CsAgHfSe2S (Pnma, orthorhombic)
functional: r2SCAN+rVV10
mass per unit volume: 6.25 g/cm³
decomposition energy (negative if stable): -21 meV per atom
cohesive energy Ec: 4.52 eV/atom

MnNi2 (Immm), (110) surface, slab: large
functional: r2SCAN
meta-GGA (r2SCAN) adsorption energy for *C: 2.03 eV
meta-GGA (r2SCAN) adsorption energy for *O: -0.46 eV
r2SCAN adsorption energy of C relative to that of O: 2.49 eV

Ti2RuIr2GeSi (Cc, monoclinic)
functional: r2SCAN
modulus of elasticity in shear: 107 GPa
E: 276 GPa

RaCaSiO4 (Pnma, orthorhombic)
functional: r2SCAN
volume per atom: 15.3 Å³/atom

ordered K0.5Na1.5Pb2TeSe2 (R-3m, rhombohedral)
functional: r2SCAN+rVV10
E_form: -0.82 eV/atom

monoclinic CaSi2O5
functional: HSE06
calculated smallest direct gap: 7.18 eV

MgZn3Se4 (P-43m)
functional: HSE06
calculated smallest direct gap: 2.69 eV
calculated band gap including spin-orbit coupling: 2.55 eV

KSiF5 (Cm, monoclinic)
functional: r2SCAN+rVV10
magnetic moment per atom: 0.00 μB per atom

CsAl3Sb2Te2 (P4_2/mmc, tetragonal)
functional: r2SCAN+rVV10
magnetic moment per atom: 0.00 μB per atom

Y11GaW12O48 (Cm)
functional: r2SCAN+U
remark: the magnetic order is undecided
maximum local magnetic moment: 0.45 μ_B
magnetisation μ0M: 0.00 T
magnetic energy difference ΔE = E_other − EFM (lowest-energy other order): 0.0 meV per magnetic atom

Ti3N2S(10-12) (P6_3/mmc, hexagonal)
functional: r2SCAN
work function: 3.31 eV

MnFeAs (F-43m, cubic)
functional: r2SCAN
E_form: -0.08 eV/atom

MgMnN2 (I-42d, tetragonal)
functional: r2SCAN
mass per unit volume: 3.86 g/cm³
decomposition energy (negative if stable): 253 meV per atom
cohesive energy Ec: 4.23 eV/atom
total density of states (TDOS) at EF: 0.35 per eV per atom

GaAlAs2 (Pna21)
functional: r2SCAN+rVV10
magnetic moment per atom: 0.00 μB per atom

PdAuBi3 (P2_1/m, monoclinic), slab: large
functional: r2SCAN
remark: −0.36 eV on another face
CO adsorption energy (r2SCAN): -0.67 eV

Li2YSiN3 (C2/m, monoclinic)
functional: r2SCAN
E_form: -1.20 eV/atom

CrWO4 (P21/c)
functional: r2SCAN+U
magnetic moment per atom: 0.67 μB per atom

HgPd2Te6 (R-3)
functional: r2SCAN+rVV10
mass per unit volume: 8.43 g/cm³
cohesive energy Ec: 2.97 eV/atom
total density of states (TDOS) at EF: 0.412 per eV per atom

double perovskite Ca2MgWO6, Ni_i defect
functional: r2SCAN, against HSE06's band edges
donor ionization energy ΔED from the conduction band edge: 1.28 eV
depth ΔE of the deepest defect level from the closer of Ec and Ev: 1.84 eV

Ni25Si9(10-12) (P-3, trigonal), nonmagnetic calculation
functional: r2SCAN
γ_surf: 2.32 J/m²

RbTlSn2O3 (P2_13, cubic)
functional: HSE06 with spin-orbit coupling
calculated bandgap: 2.01 eV

Re23OsAl24Si24 (Amm2, orthorhombic)
functional: r2SCAN
volume per atom: 13.5 Å³/atom

MnPd4In (P2/m, monoclinic)
functional: r2SCAN
E_form: -0.49 eV/atom

SiAsS (P222_1, orthorhombic)
functional: HSE06+D3
magnetic moment per atom: 0.00 μB per atom